orthorhombic V$_2$ReSi$_6$ (C222) by r2SCAN -> density 6.71 g/cm³, energy above competing phases 19 meV/atom, cohesive energy 5.41 eV/atom, states at Fermi level 0.35 per eV per atom
Ac2NiPd (Pmma) by r2SCAN -> density 9.56 g/cm³, cohesive energy 4.45 eV/atom, states at Fermi level 0.685 per eV per atom
cubic Sc$_3$CdN (Pm$\bar{3}$m) by r2SCAN -> density 4.91 g/cm³, energy above competing phases -99 meV/atom, cohesive energy 4.71 eV/atom, states at Fermi level 0.16 per eV per atom
triclinic CuI$_7$ (P1) by r2SCAN+rVV10 -> density 5.32 g/cm³, cohesive energy 1.82 eV/atom